Computed values

wurtzite AlN (P63mc), Si on Al's site next to interstitial N, charge +1, Cs symmetry, local vibrational mode: the highest of 2, mainly a stretch of N-N by r²SCAN -> harmonic wavenumber 1343 cm-1, harmonic wavenumber (¹⁵N in place of ¹⁴N at the defect's N) 1316 cm-1, harmonic wavenumber (³⁰Si in place of ²⁸Si at the defect's Si) 1342 cm-1, harmonic wavenumber (¹⁵N in place of ¹⁴N at an N 1.36 Å from the defect's N) 1327 cm-1
hydroxylated α-Al2O3(0001), with 15.3 bridging OH per nm², band of the bend of OH bonded to two Al and Ru (mixed with the bend of OH bonded to two Al; the highest in wavenumber of 3 such; one mode per cell) at the reacting site after the step O-H* + Ru(EtCp)2 → O-Ru(EtCp)* + EtCpH, 1.4 nm² cell by r²SCAN+rVV10 (remark: such values missed their lab check in r2SCAN+rVV10; the product may have lower forms) -> harmonic wavenumber 1106 cm-1, harmonic wavenumber with D in place of H 814 cm-1
hydroxyl-terminated monoclinic HfO2(-111) with 2.3 terminal and 2.3 bridged OH per nm², band of the skeletal bend at C bonded to Mo and O (mixed with the skeletal bend at Mo bonded to five C and O; the 2nd highest in wavenumber of 4 such; one mode per cell) at the reacting site after the step Mo(CO)6 → Mo(CO)5* + CO, simulation cell of 1.3 nm² by rev-vdW-DF2 (remark: such values missed their lab check in r2SCAN+rVV10; the product may have lower forms) -> harmonic wavenumber 457 cm-1
bare Ru(0001), band of the symmetric Ru-Si stretch of Si bonded to two C and three Ru (mixed with the motion of the slab's own bonds; one mode per cell) at the reacting site after the step SiMe3* → SiMe2* + Me* (earlier: SiMe3(NMe2) dissociates at its bond to NMe2), 1.0 nm² cell by r²SCAN+rVV10 (remark: such values missed their lab check in r2SCAN+rVV10; the product may have lower forms) -> harmonic wavenumber 344 cm-1, harmonic wavenumber with D in place of H 317 cm-1
zinc-blende SiGe (F-43m), complex of an antimony substitutional on silicon and a boron substitutional on silicon, an ordered alloy, charge 0, Cs symmetry, local vibrational mode: the 3rd highest of 3 by HSE06 at r²SCAN's lattice -> harmonic wavenumber (64-site cell, one k-point) 542 cm-1
diamond-cubic Ge (Fd-3m), Sb on Ge's site next to interstitial O, at the measured lattice, charge +1, C1 symmetry, local vibrational mode: the 2nd highest of 2 by GGA-PBEsol -> harmonic wavenumber (64-site cell, one k-point) 428 cm-1
α-cristobalite SiO2(101) with a single-silanol density of 4.9 nm⁻², band of the O-H stretch of OH bonded to Si (one mode per cell) at the reacting site after the step Ta-O-H* + HfCl4 → Ta-O-HfCl3* + HCl (earlier: TaCl5 binds at O-H and loses Cl as HCl, then H2O replaces the grafted group's Cl with OH, releasing HCl (four times)), simulation cell of 1.6 nm² by GGA-PBEsol (remark: such values missed their lab check in r2SCAN+rVV10; the product may have lower forms) -> harmonic wavenumber 3643 cm-1
uncovered (111) face of iridium, band of the umbrella of CH3 bonded to N (mixed with the antisymmetric deformation of CH3 bonded to N; 7 modes per cell) at the reacting site after the step Ti(NMe2)4 → Ti(NMe2)3* + NMe2*, simulation cell of 1.0 nm² by rev-vdW-DF2 (remark: such values missed their lab check in r2SCAN+rVV10; the product may have lower forms) -> harmonic wavenumber (intensity-weighted mean) 1384 cm-1
wurtzite GaN (P63mc), P on N's site next to a vacancy of Ga, charge -3, Cs symmetry, local vibrational mode: the highest of 3, in a phonon gap by PBEsol at r²SCAN's lattice (remark: its lab check passed, but had no case like this) -> harmonic wavenumber 409 cm-1
C-type yttrium oxide, complex of a nitrogen substitutional on oxygen and an aluminum substitutional on yttrium, charge +4, C1 symmetry, local vibrational mode: the 5th highest of 6, mainly a stretch of O-Al by r²SCAN (remark: its lab check passed, but had no case like this) -> harmonic wavenumber 719 cm-1
β-Si3N4(0001) with 6.0 NH2 and 6.0 NH per nm², band of the N-H stretch of NH bonded to two Si (one mode per cell) at the reacting site after the step N-H* + HfBr4 → N-HfBr3* + HBr, 1.5 nm² cell by r²SCAN+rVV10 (remark: such values missed their lab check in r2SCAN+rVV10; the product may have lower forms) -> harmonic wavenumber 3519 cm-1, anharmonic wavenumber (Morse estimate) 3359 cm-1, harmonic wavenumber with D in place of H 2571 cm-1
uncovered (110) face of molybdenum, band of the symmetric Mo-C stretch of CH2 bonded to C and three Mo (mixed with the skeletal bend at CH2 bonded to C and three Mo; skeletal bend at Mo bonded to C and 10 Mo; one mode per cell) at the reacting site after the step ZnEt2 → ZnEt* + Et*, simulation cell of 1.1 nm² by GGA-PBEsol (remark: such values missed their lab check in r2SCAN+rVV10; the product may have lower forms) -> harmonic wavenumber 462 cm-1